First-principles data

ordered Hf0.25Ti0.75N (Cmmm) by DFT-LDA => mean density of states in a window of roughly ±0.2 eV centred on EF 0.391 states/eV per atom